First-principles data

According to r2SCAN ΔSCF on r2SCAN+rVV10 geometries, a C atom (in C3H9HfO3; bonded to 3 H and O; C-O 1.45 Å) of reacted Hf(OMe)4 (split into C3H9HfO3 (on O and Si) and CH3O (on Si)) on dehydrated a-SiO2 surface carrying free OH groups (1.4 per nm²) alongside strained, exposed Si atoms (at a coverage of 0.69/nm²) (remark: its lab check passed, but had no case like this; one small patch, and a learned potential made the glass; the surface is metastable, as it has a lower form; other products may be lower) has a C 1s core-electron binding energy (CEBE) from the adsorbate-free substrate's vacuum level on a scale anchored to one measured line of 292.79 eV.
At the PBEsol ΔSCF on r2SCAN+rVV10 geometries level, a C atom (bonded to 2 O and C) of intact adsorbed acetic acid on Mo(110)-(2×1) with 0.5 ML of O in threefold hollow sites (at a coverage of 0.89/nm²) shows a C 1s core-level binding energy (CLBE, Fermi-level reference, aligned to one measured peak) of 287.59 eV.